| compound | case | method | remark | C 1s XPS binding energy referred to the vacuum level of the surface before adsorption and calibrated to a single measured peak [eV] |
|---|---|---|---|---|
| hydroxylated α-cristobalite SiO2(101) (single silanols, 4.9 OH/nm²) | C atom (in C9H24HfN3O3; bonded to H, N, C and O) of the adsorbed product of the step O-Hf(NEtMe)3* + O3 → O-Hf(NEtMe)2(NMeCHMe-OOOH)* (earlier: Hf(NEtMe)4 binds at O-H and loses NEtMe as HNEtMe), adsorbed at an areal density of 0.61/nm² | HSE06 ΔSCF on r2SCAN+rVV10 geometries | its lab check passed, but had no case like this; the product may have lower forms | 292.55 |
| amorphous HfO2 bearing 6.7 OH groups per square nanometer | C atom (bonded to 3 H and Al; C-Al 1.99 Å) of intact adsorbed AlMe3, adsorbed at an areal density of 0.84/nm² | HSE06 ΔSCF on r2SCAN+rVV10 geometries | its lab check passed, but had no case like this; one small patch, and a learned potential made the glass; a bond of the surface opens | 288.03 |